Computed values

formula & system & theory & remark & C_Q(¹⁷O) [MHz] \\
\hline
amorphous InGaZnO$_{4}$ cooled from the melt at 3 K/ps & O atom (bonded to 1 In, 1 Ga and 2 Zn; 2.88 Å from the defect) at an O vacancy holding two H (charge +2; as one H on metal and a hydroxyl; the missing O was bonded to 2 In, 1 Ga and 1 Zn; nearest metals Ga at 1.9 Å, Zn at 2.1 Å, In at 2.3 Å, In at 2.5 Å and Zn at 3.3 Å) & LAK on r²SCAN geometries & such values missed their lab check; a learned potential made the glass & 1.69 \\